compound; case; theory; remark; result
H-terminated Si(111) (one H per surface Si atom); etch step (*Si)GeH2(OH) + HF(g) + H2O(g) → *SiH + GeH2F(OH)(g) + H2O(g) (HF breaking the last Ge-Si back bond, with H2O as the proton's relay), lateral cell size: 1.15 nm²; r2SCAN+rVV10; the reference surface relaxed to a lower form; change in the cell's outward dipole (after the step, with any gaseous product gone, from the surface before the step) 0.16 e Å
F/SiO2(0001) (α-quartz, F coverage 9.7 nm⁻²); etch step (*O)2SiF2 + HF(g) + H2O(g) → (*O)SiF3 + *OH + H2O(g) (HF breaking the Si-O back bond, with H2O as the proton's relay), lateral cell size: 1.44 nm²; r2SCAN+rVV10; a state may be no true minimum; change in the cell's outward dipole (after the step, with any gaseous product gone, from the surface before the step) 0.09 e Å
hydrogen-passivated Si0.5Ge0.5(100)-2×1 surface with a single H bonded to every dimer atom; etch step (*Ge)(*Si)(*SiH)GeF + HF(g) → (*Ge)(*Si)GeF2 + *SiH2 (HF breaking the Ge-Si dimer bond), Ge centre, starting bond lengths Ge–F 1.77 Å, Ge–Si 2.40 Å, Ge–Si 2.46 Å, Ge–Ge 2.44 Å, 2.46 Å bond cleaved, surface area per cell 1.22 nm²; r2SCAN+rVV10; one random arrangement of the alloy; "change in the cell's outward dipole (at the transition state, from the surface before the step) 0.04 e Å; Hirshfeld charge of the reacting Ge atom (at the transition state) 0.27 e; Hirshfeld charge of the reacting Si atom (at the transition state) 0.00 e; Hirshfeld charge of the reacting F atom (at the transition state) -0.13 e; Hirshfeld charge of the reacting H atom (at the transition state) 0.08 e; change in the cell's outward dipole (with the products adsorbed, from the surface before the step) -0.03 e Å"
Ge(100)-2×1 with the dangling bond of every dimer atom saturated by one H; "etch step (*Ge)2GeF2 + HF(g) + HF(g) → (*Ge)GeF3 + *GeH + HF(g) (HF breaking the Ge-Ge back bond, with a second HF as the proton's relay; once the site has reacted with 1 HF), lateral cell size: 1.28 nm²"; r2SCAN+rVV10; -; "change in the cell's outward dipole (at the transition state, from the surface before the step) -0.41 e Å; change in the cell's outward dipole (after the step, with any gaseous product gone, from the surface before the step) -0.13 e Å"